Calculated properties

HSE06+BSE predicts that β-SnS [Cmcm, #63] (uniaxially strained by +1.6% along [010], zero transverse strain) has a median energy of optical transitions of 2.788 eV.
EV93 predicts that ordered Mg₀.₂Cd₀.₈S₀.₆Se₀.₄ [C2/m, #12] has a calculated smallest direct gap of 0.551 eV.
SCAN+rVV10 predicts that ordered In₀.₂₅Al₀.₇₅P₀.₇₅As₀.₂₅ [P3m1, #156] has an atomic volume of 22 Å3/atom.
optPBE-vdW predicts that C₁₀H₁₀Cl₂HgN₆O₂ [P1̄, #2] (at 1.5 GPa) has a calculated smallest direct gap of 2.127 eV.
PET-MAD-S 1.6 (machine-learned potential) predicts that ZrTaBSn [P3m1, #156] has an isotropic shear modulus μ (Hill approximation) of 81.08 GPa, a Young's modulus (Voigt–Reuss–Hill average) of 198.7 GPa, a C11 of 213.6 GPa, a C12 of 46.72 GPa, a C13 of 93.10 GPa and a C33 of 195.3 GPa.
DFT-LDA gives LiSe₂ [Pa3̄, #205] an atomic volume of 20 Å3/atom.
rSCAN predicts that YLuN2 [P-3m1] (at 16 GPa) has an atomic volume of 13 Å3/atom.
GGA-PBEsol gives TaNi₄Al₅ [P4/mmm, #123] ((001)-plane biaxial strain: +1.5%) (remark: doubtful) a strain energy of 3.057 meV per atom.